Q: What does r²SCAN give for tetragonal CoSiGe (P4/nbm) (2 + 2 superlattice)?
A: The D_calc is 6.937 g/cm3, the average distance from each atom to its closest neighbor is 2.412 Å, the a-axis lattice constant is 5.567 Å, the c-axis length is 9.866 Å, the mean nearest-neighbour (NN) distance of germanium for a coordination number of 15 is 2.824 Å and the mean nearest-neighbour (NN) distance of silicon for a coordination number of 15 is 2.767 Å.

Task: estimate the r²SCAN result for tetragonal MgCoPtIn (P4/mmm) (2 + 2 superlattice).
Answer: D_calc 10.70 g/cm3, average distance from each atom to its closest neighbor 2.691 Å, a-axis lattice constant 4.226 Å, c-axis length 13.67 Å, mean nearest-neighbour (NN) distance of cobalt for a coordination number of 8 2.632 Å and mean nearest-neighbour (NN) distance of platinum for a coordination number of 8 2.807 Å

Task: estimate the r²SCAN result for orthorhombic ordered HfTa₀.₅Nb₀.₅Si (Pma2) (2 + 2 superlattice).
Answer: D_calc 11.04 g/cm3, average distance from each atom to its closest neighbor 2.657 Å, a-axis lattice constant 5.145 Å, b 6.348 Å, c-axis length 12.65 Å and mean nearest-neighbour (NN) distance of tantalum for a coordination number of 15 3.087 Å

As measured, CuGaO2 (R-3m) has a density of 6.034 g/cm³ (X-ray) and a = 2.98 Å (delafossite).
Task: estimate the HSE result for delafossite copper(I) gallium oxide.
Answer: D_calc 6.247 g/cm3, average distance from each atom to its closest neighbor 1.888 Å, a-axis lattice constant 2.980 Å, c-axis length 17.14 Å and mean nearest-neighbour (NN) distance of gallium for a coordination number of 6 1.991 Å

Q: What does GGA-PBEsol give for orthorhombic AuCuAgS₂ (Pmmn) (2 + 2 superlattice)?
A: The D_calc is 8.148 g/cm3, the average distance from each atom to its closest neighbor is 2.379 Å, the a-axis lattice constant is 3.335 Å, the b is 14.90 Å, the c-axis length is 7.093 Å and the mean nearest-neighbour (NN) distance of silver for a coordination number of 4 is 2.686 Å.

Q: What does r²SCAN give for orthorhombic LaGaTe₂ (Pmn2₁)?
A: The D_calc is 6.447 g/cm3, the average distance from each atom to its closest neighbor is 2.955 Å, the a-axis lattice constant is 4.544 Å, the b is 8.344 Å, the c-axis length is 6.301 Å and the avg. NN distance (Te) is 2.914 Å.

Task: estimate the HSE result for BaSrO4 (P-1) (2 + 2 superlattice).
Answer: D_calc 5.131 g/cm3, average distance from each atom to its closest neighbor 1.837 Å, a-axis lattice constant 3.752 Å, b 4.221 Å, c-axis length 13.09 Å and mean nearest-neighbour (NN) distance of strontium for a coordination number of 8 2.603 Å

Q: What does r²SCAN give for trigonal Ir₃Ge₂ (P3̄m1)?
A: The D_calc is 15.60 g/cm3, the average distance from each atom to its closest neighbor is 2.471 Å, the a-axis lattice constant is 4.084 Å, the c-axis length is 5.319 Å and the mean nearest-neighbour (NN) distance of germanium for a coordination number of 8 is 2.557 Å.

Task: estimate the r²SCAN result for tetragonal AuAlZn (P4/mmm) (4 + 4 superlattice).
Answer: D_calc 8.863 g/cm3, average distance from each atom to its closest neighbor 2.592 Å, a-axis lattice constant 4.253 Å, c-axis length 23.98 Å, mean nearest-neighbour (NN) distance of aluminum for a coordination number of 4 2.593 Å and mean nearest-neighbour (NN) distance of zinc for a coordination number of 4 2.610 Å

Q: What does HSE give for tetragonal ordered ZnTe₀.₂₅S₀.₂₅Se₀.₅ (I4̄) (1 + 1 superlattice)?
A: The D_calc is 5.083 g/cm3, the average distance from each atom to its closest neighbor is 2.435 Å, the a-axis lattice constant is 5.746 Å, the c-axis length is 11.46 Å, the mean nearest-neighbour (NN) distance of sulfur for a coordination number of 4 is 2.382 Å and the mean nearest-neighbour (NN) distance of tellurium for a coordination number of 4 is 2.612 Å.

Q: What does r2SCAN+D3(BJ) give for TaNbS4 (P3m1) (2 + 2 superlattice)?
A: The D_calc is 5.814 g/cm3, the average distance from each atom to its closest neighbor is 2.468 Å, the a-axis lattice constant is 3.346 Å, the c-axis length is 23.69 Å, the mean nearest-neighbour (NN) distance of tantalum for a coordination number of 6 is 2.465 Å and the mean nearest-neighbour (NN) distance of niobium for a coordination number of 6 is 2.470 Å.

Task: estimate the HSE result for rhombohedral NaCaCl₃ (R3c).
Answer: D_calc 2.099 g/cm3, average distance from each atom to its closest neighbor 2.743 Å, a-axis lattice constant 7.011 Å, c-axis length 18.89 Å and mean nearest-neighbour (NN) distance of sodium for a coordination number of 6 2.846 Å

Q: What does GGA-PBEsol give for Mo3MnInSnC2 (P3m1) (2 + 2 superlattice)?
A: The D_calc is 9.023 g/cm3, the average distance from each atom to its closest neighbor is 2.264 Å, the a-axis lattice constant is 3.097 Å, the c-axis length is 26.60 Å, the mean nearest-neighbour (NN) distance of indium for a coordination number of 12 is 3.005 Å and the mean nearest-neighbour (NN) distance of tin for a coordination number of 12 is 2.980 Å.

Task: estimate the GGA-PBEsol result for tetragonal HfFeZn₂Ag₂ (P4̄m2) (2 + 2 superlattice).
Answer: D_calc 10.24 g/cm3, average distance from each atom to its closest neighbor 2.624 Å, a-axis lattice constant 5.113 Å, c-axis length 7.208 Å, mean nearest-neighbour (NN) distance of zinc for a coordination number of 6 2.520 Å and mean nearest-neighbour (NN) distance of silver for a coordination number of 6 2.588 Å

Task: estimate the GGA-PBEsol result for trigonal FePdNi₄ (P3̄m1) (1 + 1 superlattice).
Answer: D_calc 9.671 g/cm3, average distance from each atom to its closest neighbor 2.471 Å, a-axis lattice constant 2.536 Å, c-axis length 12.24 Å, mean nearest-neighbour (NN) distance of palladium for a coordination number of 12 2.576 Å and mean nearest-neighbour (NN) distance of iron for a coordination number of 12 2.500 Å

Q: What does r²SCAN give for tetragonal ordered Mo₀.₅W₀.₅ (P4/mmm) (3 + 3 superlattice)?
A: The D_calc is 14.73 g/cm3, the average distance from each atom to its closest neighbor is 2.735 Å, the a-axis lattice constant is 3.159 Å, the c-axis length is 9.483 Å, the mean nearest-neighbour (NN) distance of tungsten for a coordination number of 8 is 2.739 Å and the mean nearest-neighbour (NN) distance of molybdenum for a coordination number of 8 is 2.733 Å.